Simulation summary

PdIn₂ (I4/mcm, #140) was studied in r2SCAN, where its volume equals 20.5 Å³/atom.
Within AM05, RbCd₂BO₃BrCl (R3, #146) is found to have a volume of 26.8 Å³/atom.